Computed values

We ran WC on wurtzite ZnO [P63mc] and found that its direction-averaged hole mass m$_{h}$ (harmonic mean) is 0.403 m0. As measured, it has a hole mass of 0.59 m_e (wurtzite, single value).
When KInClBr [Amm2] is calculated with rev-vdW-DF2, the direction-averaged hole mass m$_{h}$ (harmonic mean) is 0.400 m0.
We ran r2SCAN on Sc$_{5}$GaN$_{6}$ [C2/m] and found that its direction-averaged hole mass m$_{h}$ (harmonic mean) is 0.436 m0.
When Mg$_{2}$PBr [P$\bar{6}$m2] is calculated with GLLB-SC, the direction-averaged hole mass m$_{h}$ (harmonic mean) is 0.775 m0.
We ran LDA on Ge$_{5}$STe$_{4}$ [Cm] (+2.4% biaxial (001) strain at constant perpendicular cell length) and found that its direction-averaged hole mass m$_{h}$ (harmonic mean) is 0.347 m0.
We ran PBEsol on YGaN$_{2}$ [P$\bar{4}$m2] and found that its direction-averaged hole mass m$_{h}$ (harmonic mean) is 1.373 m0.
When Na$_{6}$AsPO$_{8}$ [P23] is calculated with PBEsol (remark: doubtful), the direction-averaged hole mass m$_{h}$ (harmonic mean) is 4.800 m0.
When Y$_{2}$InN$_{3}$ [P$\bar{3}$m1] is calculated with PBEsol (remark: doubtful), the direction-averaged hole mass m$_{h}$ (harmonic mean) is 0.559 m0.
When Sr$_{2}$AlSbO$_{6}$ [Fm$\bar{3}$m] (+2.25% [110] uniaxial strain, lateral dimensions fixed) is calculated with PBE, the direction-averaged hole mass m$_{h}$ (harmonic mean) is 0.981 m0, the strain energy is 5.212 meV/atom and the tension-positive uniaxial stress is 6.333 GPa.
We ran PBEsol on Li4Cl3Br [C2/m] (+2.4% biaxial strain in the (010) plane) (remark: doubtful) and found that its direction-averaged hole mass m$_{h}$ (harmonic mean) is 0.961 m0.
We ran PBE on willemite-II Si$_{3}$N$_{4}$ [I$\bar{4}$3d] (uniaxial strain ε = +1.6% along [001]) (remark: doubtful) and found that its direction-averaged hole mass m$_{h}$ (harmonic mean) is 1.351 m0.
When w-BN (+2.4% [1$\bar{1}$00] uniaxial strain, lateral dimensions fixed) is calculated with revPBE, the direction-averaged hole mass m$_{h}$ (harmonic mean) is 0.696 m0, the strain energy is 9.255 meV/atom and the tension-positive uniaxial stress is 20.38 GPa.
When Ga4Al2P3Sb3 [P-4m2] is calculated with PW91 (remark: doubtful: the gap is so narrow that the bands may be inverted), the direction-averaged hole mass m$_{h}$ (harmonic mean) is 0.096 m0.
We ran PBE on Ba2ZrTiO6 [Fm-3m] (-1.5% uniaxial strain along [111], other dimensions held) (remark: doubtful) and found that its direction-averaged hole mass m$_{h}$ (harmonic mean) is 1.247 m0.
We ran PBEsol on Rb2TaNbO6 [Pm] (on the lattice of K2TaNbO6) (remark: doubtful) and found that its direction-averaged hole mass m$_{h}$ (harmonic mean) is 1.446 m0.
We ran r2SCAN on Mg$_{3}$Zn$_{3}$S$_{5}$Se [P3m1] and found that its direction-averaged hole mass m$_{h}$ (harmonic mean) is 0.475 m0.
We ran PBE on LiBF4 [Cmcm] (remark: doubtful) and found that its direction-averaged hole mass m$_{h}$ (harmonic mean) is 5.492 m0.
We ran LDA on CaTi$_{2}$GeO$_{6}$ [Fm$\bar{3}$m] (at the lattice parameters of CaTi$_{2}$SnO$_{6}$) (remark: doubtful) and found that its direction-averaged hole mass m$_{h}$ (harmonic mean) is 1.266 m0.
We ran SCAN on NaHTeO$_{4}$ [P2$_{1}$/c] (remark: doubtful) and found that its direction-averaged hole mass m$_{h}$ (harmonic mean) is 4.796 m0.
When CaMg$_{2}$PBi [P3m1] ((11$\bar{2}$0) biaxial strain, ε = +1.2%) is calculated with LAK, the direction-averaged hole mass m$_{h}$ (harmonic mean) is 0.218 m0, the strain energy is 2.138 meV/atom and the mean in-plane stress σ$_{∥}$ (positive = tensile) is 1.052 GPa.
When NaInGeS$_{4}$ [P6$_{3}$] (at 8 gigapascals) is calculated with LDA (remark: doubtful), the direction-averaged hole mass m$_{h}$ (harmonic mean) is 1.104 m0.
When BaSrMoWO$_{8}$ [I$\bar{4}$] (at the lattice parameters of BaCaMoWO$_{8}$) is calculated with r2SCAN (remark: doubtful), the direction-averaged hole mass m$_{h}$ (harmonic mean) is 2.598 m0.
We ran PBEsol on P2O5 [Fdd2] (remark: doubtful) and found that its direction-averaged hole mass m$_{h}$ (harmonic mean) is 5.977 m0.
We ran PBE on half-Heusler ZrCoBi and found that its direction-averaged hole mass m$_{h}$ (harmonic mean) is 1.213 m0.